amorphous InGaZnO₄ generated with a cooling rate of 270 K/ps, 13 O atoms (those within 4 Å of the defect) at an O vacancy (charge +2; the missing O was bonded to 2 In and 1 Ga; nearest metals Ga at 2.1 Å, In at 2.4 Å, In at 2.8 Å, Ga at 3.5 Å and In at 3.8 Å)
functional: r2SCAN
remark: not checked against measurements; a learned potential made the glass; includes a lasting rearrangement of the glass; without the cell's charged background, about 0.2 eV higher per unit of positive charge
mean initial-state chemical shift in O 1s binding energy with respect to the same sites in the defect-free host: 0.36 eV